* ordered ZrSe$_{1.5}$Te$_{0.5}$ in Cc, No. 9, ultrathin sheet, 1 layer: HSE06+D3 electron affinity χ 4.89 eV
* BaSbAsO6 in P312, (11-20) surface, 5.1 Å film: r2SCAN+rVV10 electron affinity χ 4.07 eV
* indium(II) iodide, film, in (001) orientation,, about 11 Å thick: HSE12 electron affinity χ 3.70 eV
* BaSnS3 in Pnma, (010) surface, 7.9 Å film: r2SCAN electron affinity χ 3.94 eV
* CsInBr$_{2}$ in C2/c, No. 15, (0 0 1) slab, 6.7 Å film: PBEsol electron affinity χ 2.04 eV
* CdPbAsP in Cc, No. 9, (0 1 0) slab, 8.6 Å film: WC electron affinity χ 4.44 eV
* germania in Pnma, No. 62, (1 0 0) slab, 9.7 Å film: PBEsol electron affinity χ 4.61 eV
* LaNb2O6 in C2/m, (110) surface, 14.7 Å film: BEEF-vdW electron affinity χ 3.43 eV